Compound & Theory & Remark & Segregation energy from the same defect in bulk CoSi2 (negative if bound) [eV] \\
\hline
diffusion of the pair of substitutional C and a vacancy on Si sites along the Σ5 (310)[001] symmetric tilt grain boundary in fluorite CoSi2 & DFT (r2SCAN) & not checked against measurements; not relaxed in its magnetic state & -2.91 \\